DFT results

amorphous Si3N4 with 4.3 NH2 and 4.3 NH per nm², N atom (bonded to 2 C and Hf, and to Si of the surface) of intact adsorbed Hf(NMe2)4, coverage 0.86 per nm² by PBEsol ΔSCF on r²SCAN+rVV10 geometries (remark: not checked against measurements; one small patch, and a learned potential made the glass; the surface is metastable, as it has a lower form; a bond of the surface opens) -> N 1s BE shift from N attached to 2 C and one Hf in TDMAHf vapor 0.51 eV